Q: What does r²SCAN+U+rVV10 give for rhombohedral cesium vanadium bromide (CsV3Br12) (R3c)?
A: The V 3d contribution to N(E_F) in states per eV per V atom is 2.31 and the Br 4p contribution to N(E_F) in states per eV per Br atom is 0.34.

Task: estimate the r2SCAN result for Ti2Mo5 (R-3m).
Answer: Ti 3d contribution to N(E_F) in states per eV per Ti atom 0.87 and Mo 4d contribution to N(E_F) in states per eV per Mo atom 0.51